When HgC4N2H4Cl2 (Imma) is calculated with r²SCAN+rVV10 (remark: without LO-TO splitting), the highest-frequency Γ mode without LO–TO splitting is 3232 cm⁻¹.
We ran r²SCAN+rVV10 on tetragonal KMgAs (#129) (T = 600 K) and found that its single-grain lattice thermal conductivity κl (a axis, 100 nm grain) is 2.4 W/m·K, its lattice thermal conductivity κL of an individual 100 nm crystallite along the b axis is 2.4 W/m·K and its c-axis κph within one 100 nm crystallite is 0.87 W/m·K.
We ran r²SCAN+rVV10 on monoclinic Zn(C2NF3)2(AsF6)2 (#14) (remark: without LO-TO splitting) and found that its highest-frequency Γ mode without LO–TO splitting is 2413 cm⁻¹.
We ran r²SCAN on trigonal CaBe2As2 (#164) (T = 300 K) and found that its frequency at which the normalised accumulated lattice thermal conductivity reaches 50% is 117 cm⁻¹ and its frequency at which the normalised accumulated lattice thermal conductivity reaches 90% is 168 cm⁻¹.
We ran r²SCAN on CaZnSi2N4 (I-4) (at 300 K) and found that its frequency at which the normalised accumulated lattice thermal conductivity reaches 50% is 75 cm⁻¹ and its frequency at which the normalised accumulated lattice thermal conductivity reaches 90% is 304 cm⁻¹.
We ran r²SCAN on orthorhombic BaTi2O5 (#62) and found that its percentage change in lattice constant a for a volume change of 1% is 0.68, its relative change in lattice constant b (%) for a volume expansion of 1% is 0.06 and its percentage change in lattice constant c for a volume change of 1% is 0.25.
When positive charge carriers (holes) in triclinic Rb4SnO4 (#2) is calculated with HSE06 + spin-orbit coupling (remark: The holes are so heavy that they may hop rather than move in bands, which the calculation assumes), the Seebeck coefficient α for a doping density of 1e+18/cm³ at 300 K is 688 μV/K, the Seebeck coefficient α for a doping density of 1e+19/cm³ at 300 K is 490 μV/K, the Seebeck coefficient α for a doping density of 1e+20/cm³ at 300 K is 296 μV/K and the Seebeck coefficient α for a doping density of 1e+21/cm³ at 300 K is 117 μV/K.
When NbCoGe (F-43m) is calculated with r²SCAN, the maximum phonon frequency is 349 cm⁻¹, the maximum longitudinal phonon frequency at the Gamma point is 349 cm⁻¹, the ⟨ωph⟩ is 220 cm⁻¹, the Debye temperature ΘD based on the mean phonon frequency ⟨ω⟩ is 422 K, the maximum phonon gap is 0 cm⁻¹ and the zero-point energy is 40.9 meV per atom.
When free carriers (electrons) in zircon-type DyAsO4 is calculated with r²SCAN + spin-orbit coupling, the Seebeck coefficient α for a doping density of 1e+18/cm³ at 600 K is -484 μV/K, the Seebeck coefficient α for a doping density of 1e+19/cm³ at 600 K is -289 μV/K and the Seebeck coefficient α for a doping density of 1e+20/cm³ at 600 K is -118 μV/K.
We ran r²SCAN + spin-orbit coupling on positive charge carriers (holes) in monoclinic Ca3WO6 (#12) (remark: The holes are so heavy that they may hop rather than move in bands, which the calculation assumes) and found that its Seebeck coefficient α for a doping density of 1e+18/cm³ at 300 K is 815 μV/K, its Seebeck coefficient α for a doping density of 1e+19/cm³ at 300 K is 617 μV/K, its Seebeck coefficient α for a doping density of 1e+20/cm³ at 300 K is 418 μV/K and its Seebeck coefficient α for a doping density of 1e+21/cm³ at 300 K is 220 μV/K.
We ran r²SCAN + spin-orbit coupling on free carriers (electrons) in monoclinic Si2SeS3 (#8) and found that its Seebeck coefficient α for a doping density of 1e+18/cm³ at 900 K is -669 μV/K, its Seebeck coefficient α for a doping density of 1e+19/cm³ at 900 K is -471 μV/K, its Seebeck coefficient α for a doping density of 1e+20/cm³ at 900 K is -276 μV/K and its Seebeck coefficient α for a doping density of 1e+21/cm³ at 900 K is -108 μV/K.
We ran r²SCAN on monoclinic Ge5Se6 (#12) (remark: has imaginary modes) and found that its minimum phonon frequency (negative if imaginary) is -45 cm⁻¹ and its maximum phonon frequency is 211 cm⁻¹.